DFT results

Compound; Symmetry; System; Functional; Remark; Result; experimental value
CoPt; P4/nmm; (101) surface, 10.0 Å film; HSE06; -; theoretical bandgap energy 0.00 eV; bulk CoPt (phase not stated): band gap 0 eV (metallic, no gap)
ordered CdS0.625Se0.125Te0.25; Pmm2, #25; neutral V_Cd (site 1 of 6), 32-atom cell, from the pure elements; r2SCAN+D4; doubtful: it includes the strain energy of another functional's geometry; ΔEf 3.21 eV; -
ordered Ta0.25Nb0.75P; Cm, #8; neutral Ta_Nb (site 2 of 3), 24-atom cell; r2SCAN; -; "mean outward relaxation of the nearest neighbours around the defect -0.003 Å; largest atomic shift in the host crystal 0.005 Å"; -
Nb3ReSe8; Cm, #8; 2D slab, 2 layers; r2SCAN+D3(BJ); -; work function φ 5.37 eV; -